DFT results

## ordered In0.5Ga0.5As, primary knock-on gallium atom, near-[111] kick (about 3° off) in CuAu-ordered zinc blende, 144-atom cell, T = 0 K, struck atom bonded to 4 As, 5° from the nearest bond, line passing 0.2 Å from the As atom 2.5 Å ahead
r2SCAN molecular dynamics results
remark: not checked against measurements
threshold displacement energy (for any lasting damage): 12.5 eV
threshold displacement energy (for a Frenkel pair, not necessarily of the struck atom): 15.0 eV